Within ωB97M-V/SMD//B3LYP-D4, the first transition state in the aqueous cleavage of the Si-C bond of Si(CH2SiH3)F2-CH2SiH3 (a cluster model of SiC or SiCO) by HF (3 further explicit waters, etchant at 1 mol/L, associative path; at this point: Si-F forms and H transfer) is found to have a Si-C WBO (bond to leaving group) of 0.82, a partial charge on the central Si from IAO population analysis of 1.79 e, an IAO atomic charge on the departing C atom of -1.11 e and a WBI of the forming Si–F bond of 0.17. the second transition state in the aqueous cleavage of the Si-C bond of Si(OH)3-CH2SiH3 (a cluster model of SiC or SiCO) by two HF (3 further explicit waters, etchant at 1 mol/L, its parts already together, associative path; at this point: Si-C breaks and H transfer) was studied in ωB97M-V/SMD//B3LYP-D4, where its Si-C WBO (bond to leaving group) equals 0.42, its partial charge on the central Si from IAO population analysis equals 1.88 e and its IAO atomic charge on the departing C atom equals -1.14 e. Within ωB97M-V/SMD//B3LYP-D4, the third intermediate in the aqueous cleavage of the Si-C bond of Si(OH)F2-CH3 (a cluster model of a low-k organosilicate) by HF2⁻ (3 further explicit waters, etchant at 1 mol/L, associative path; at this point: adduct) is found to have a Si-C WBO (bond to leaving group) of 0.73, a partial charge on the central Si from IAO population analysis of 1.89 e and an IAO atomic charge on the departing C atom of -0.93 e. Within ωB97M-V/SMD//B3LYP-D4, the intermediate in the aqueous cleavage of the Si-C bond of Si(OH)3-CH2Cl (a cluster model of a low-k film, as made or after a plasma) by HF2⁻ (3 further explicit waters, etchant at 1 mol/L, associative path; at this point: adduct) is found to have a Si-C WBO (bond to leaving group) of 0.71, a partial charge on the central Si from IAO population analysis of 1.83 e, an IAO atomic charge on the departing C atom of -0.69 e and a Wiberg bond index (WBI) for the new Si-F bond of 0.47. Within ωB97M-V/SMD//B3LYP-D4, the first transition state in the aqueous cleavage of the Si-C bond of Si(OH)3-CH2SiH3 (a cluster model of SiC or SiCO) by acid hydrolysis with H3O⁺ (6 further explicit waters, etchant at 1 mol/L, direct path with no adduct; at this point: H transfer) is found to have a Si-C WBO (bond to leaving group) of 0.53, a partial charge on the central Si from IAO population analysis of 1.90 e and an IAO atomic charge on the departing C atom of -1.13 e. the second transition state in the aqueous cleavage of the Si-C bond of SiF3-CH3 (a cluster model of a low-k organosilicate) by OH⁻ (1 further explicit water, etchant at 1 mol/L, associative path; at this point: Si-O forms, Si-C breaks and H transfer) was studied in ωB97M-V/SMD//B3LYP-D4, where its Si-C WBO (bond to leaving group) equals 0.35, its partial charge on the central Si from IAO population analysis equals 1.94 e, its IAO atomic charge on the departing C atom equals -0.92 e and its WBI of the forming Si–O bond equals 0.39. the intermediate in the aqueous cleavage of the Si-C bond of SiF3-CH3 (a cluster model of a low-k organosilicate) by acid hydrolysis with H3O⁺ (4 further explicit waters, etchant at 1 mol/L, associative path; at this point: adduct) was studied in ωB97M-V/SMD//B3LYP-D4, where its Si-C WBO (bond to leaving group) equals 0.78, its partial charge on the central Si from IAO population analysis equals 1.92 e, its IAO atomic charge on the departing C atom equals -0.94 e and its Wiberg bond index (WBI) for the new Si-O bond equals 0.65. the second transition state in the aqueous cleavage of the Si-C bond of Si(OH)3-CH2SiH3 (a cluster model of SiC or SiCO) by F⁻ (4 further explicit waters, etchant at 1 mol/L, associative path; at this point: Si-C breaks and H transfer) was studied in ωB97M-V/SMD//B3LYP-D4, where its Si-C WBO (bond to leaving group) equals 0.15, its partial charge on the central Si from IAO population analysis equals 1.95 e and its IAO atomic charge on the departing C atom equals -1.22 e. the second transition state in the aqueous oxidation of the Si-C bond of SiF3-CH3 (a cluster model of a low-k organosilicate) by H2SO5 (3 further explicit waters, etchant at 1 mol/L, its parts already together, multistep oxidation; at this point: C-O forms, Si-C breaks, O-O breaks and H transfer) was studied in ωB97M-V/SMD//B3LYP-D4 (remark: probably too high, as this functional overestimates saddles with a long O-O bond), where its Si-C WBO (bond to leaving group) equals 0.51, its partial charge on the central Si from IAO population analysis equals 1.97 e and its IAO atomic charge on the departing C atom equals -0.79 e. the second transition state in the aqueous cleavage of the Si-C bond of SiF3-CH3 (a cluster model of a low-k organosilicate) by HF2⁻ (2 further explicit waters, etchant at 1 mol/L, associative path; at this point: Si-F forms and H transfer) was studied in ωB97M-V/SMD//B3LYP-D4, where its Si-C WBO (bond to leaving group) equals 0.72, its partial charge on the central Si from IAO population analysis equals 1.91 e, its IAO atomic charge on the departing C atom equals -0.94 e and its WBI of the forming Si–F bond equals 0.27. Si(OSiH3)2(OH)–CH3 in an aqueous environment (bond at the dash intact, prior to any attack) was studied in ωB97M-V/SMD//B3LYP-D4, where its Si-C WBO (bond to leaving group) equals 0.81, its partial charge on the central Si from IAO population analysis equals 1.85 e, its IAO atomic charge on the departing C atom equals -0.94 e, its HOMO energy equals -10.955 eV and its LUMO level (possibly a diffuse orbital) equals 0.766 eV. the first transition state in the aqueous cleavage of the Si-C bond of Si(OH)3-CH2SiH3 (a cluster model of SiC or SiCO) by HF2⁻ (4 further explicit waters, etchant at 1 mol/L, associative path; at this point: Si-F forms) was studied in ωB97M-V/SMD//B3LYP-D4, where its Si-C WBO (bond to leaving group) equals 0.78, its partial charge on the central Si from IAO population analysis equals 1.81 e, its IAO atomic charge on the departing C atom equals -1.12 e and its WBI of the forming Si–F bond equals 0.18.